Simulation summary

[GGA-PBEsol] NiCuAl3 (P-3m1), (11-20) surface, 4.1 Å film: calculated band gap = 0.0 eV
[GGA-PBEsol] hexagonal Hf3Sn3O2 (hafnium tin oxide) (P-62m, No. 189): calculated band gap = 0.0 eV